Calculated properties

Crystal, System, Method, Remark, "Difference in vacuum energy level, positively poled face minus negatively poled face [eV]"
free-standing (011) slab of polar orthorhombic (Pca21) ZrO₂ with 6 cation layers, "c as the polar axis, unpassivated", r²SCAN+rVV10, not checked against measurements; it may have no barrier to the lower form; only metastable, -1.06
free-standing (011) slab of polar orthorhombic (Pca21) Hf₀.₅Zr₀.₅O₂ with 8 cation layers, "polar axis [001], Hf planes alternating with Zr planes, NH-for-O substitution at a coverage of 3 per 37 Å² on each surface", PBEsol on r²SCAN+rVV10 geometries, not checked against measurements; it may have no barrier to the lower form; sensitive to the arrangement of H; only metastable, -0.56